Simulation summary

| formula | space group | case | functional | remark | result |
|---|---|---|---|---|---|
| Rb4MoSeS3 | R3m | - | PBE | - | magnetic moment 0.22 μB/atom |
| ordered ZnS0.5Se0.5 | R3m | (11-20) face, 4.0 Å film | revPBE+D3(BJ) | doubtful: it includes the strain energy of another functional's geometry | surface energy γ 0.58 J m-2 |
| ordered Sc0.4In0.4Al0.2N | C2/m | - | PBEsol | - | CBM effective mass 0.51 m₀ |
| CdSnSi2O7 | C2 | - | PBE | - | orientationally averaged effective hole mass (harmonic average) 1.931 m₀ |
| Ge11Si | P1 | neutral antisite Si on the Ge sublattice (SiGe) (site 3 of 11), 36-atom cell, Si-rich | PET-OMAD-S (machine-learned potential) | - | E_form 0.03 eV |
| In4GaAs2Sb3 | Cm | - | PBEsol | - | lattice constant a 14.67 angstrom; b-axis lattice constant 4.444 angstrom; unit cell dimension c 10.86 angstrom; density ρ 5.638 g/cc; mean nearest-neighbor separation 2.626 angstrom; angle between the a and c axes of the conventional cell 119.7 degrees |
| TaWSe2Te2 | P3m1 | neutral Ta interstitial, 24-atom cell, from the pure elements | rev-vdW-DF2 | - | E_form 2.94 eV |
| BeCd2SSe2 | Imm2 | (010) face, 12.3 Å film | HSE06@PBE | - | theoretical band gap Eg 2.19 eV |